r²SCAN+rVV10 predicts that antimony incorporated on the germanium sublattice (next to 4 Si) in Si5Ge4Sn in No. 160 (with 25% antimony) has a density of states within about 0.4 eV of the Fermi level of 0.332 states/eV per atom. DFT-PBEsol gives Nb substituting for Ti in TiSi3O8 in P2/m (1 in 4) (remark: doubtful) a net spin moment of the cell of 0.333 μB and a largest spin moment on one atom of 0.050 μB.